Simulation summary

Calculations on O$_{3}$ adsorbed at the bare (100) face of cubic TaN, distorted (adsorbed without dissociation, 0.65/nm²) with r²SCAN+rVV10 (remark: this method missed its lab check; the thin slab distorts; the surface is metastable, as it has a lower form; at best metastable, as a reacted form is lower in r2SCAN+rVV10) yield an E$_{slab}$+ads − E$_{slab}$ − E$_{ads}$,free of -6.08 eV.

With HSE06-D3//r²SCAN+rVV10, we obtain for adsorbed TiBr$_{4}$ on TMS-capped α-cristobalite SiO$_{2}$(101), 2.4 O-TMS/nm² and 2.4 OH/nm² (adsorbed without dissociation, 0.61/nm²) (remark: not checked against measurements; distant slab atoms move, so it may depend on the cell's size; one of several forms of this termination) an E$_{slab}$+ads − E$_{slab}$ − E$_{ads}$,free of -0.78 eV.